{"formula": "CdZn2S2Se", "sg": "C222", "xc": "DFT-PBEsol", "softest optical mode frequency at q = 0 (negative if unstable) [cm-1]": 27.62}
{"formula": "LiHfNO", "sg": "Pmmn", "xc": "HSE06+BSE", "n(589 nm) with excitonic effects": 2.495}
{"formula": "AlVO4 (aluminum vanadium oxide)", "sg": "Fd-3m", "xc": "hybrid DFT (HSE06)", "remark": "without LO-TO splitting", "highest optical phonon frequency at Γ [cm-1]": 1013}
{"formula": "Sc3GaO6 (scandium gallium oxide)", "sg": "P-3m1", "case": "at the lattice parameters of Sc3InO6", "xc": "revM11", "calculated lowest direct bandgap [eV]": 9.138}
{"formula": "BaSr5Si2O10", "sg": "Fmm2", "xc": "r2SCAN+D3(BJ)", "average high-frequency dielectric constant": 3.319, "isotropically averaged refractive index n(λ → ∞)": 1.822}
{"formula": "intermetallic ReRh2", "sg": "Cmcm", "case": "(010)-plane biaxial strain: +2%", "xc": "DFT (r2SCAN)", "longest Re–X distance (X = first-shell neighbor) [Å]": 2.757, "strain perpendicular to the (010) plane [%]": -1.300}
{"formula": "Fr2AgBiBr5Cl", "sg": "I4mm", "xc": "GAM", "calculated bandgap [eV]": 1.73}
{"formula": "Hg3Zn5S5Se3", "sg": "P3m1", "case": "(0001)-plane biaxial strain: +2.4%", "xc": "SCAN0", "calculated bandgap [eV]": 1.65}
{"formula": "BaPbF6 (barium lead fluoride)", "sg": "R-3", "case": "+2.25% shear, axes [1-100] and [0001]", "xc": "hybrid DFT (HSE06)", "calculated lowest direct bandgap [eV]": 5.500}
{"formula": "intermetallic NiCuAl2", "sg": "Cm", "xc": "DFT-PBEsol", "softest optical mode frequency at q = 0 (negative if unstable) [cm-1]": 129.9, "electron-phonon coupling strength λ": 0.227, "electronic mean free path ℓ at 300 K [nm]": 18.99}
{"formula": "ordered Cd0.5Hg0.5S", "sg": "Cm", "xc": "DD-RSH-CAM", "calculated lowest direct bandgap [eV]": 1.452}
{"formula": "intermetallic RuPtNiAl3", "sg": "P4mm", "xc": "r2SCAN-L", "D(E) averaged from about 0.2 eV below to about 0.2 eV above E_F [states/eV per atom]": 0.295}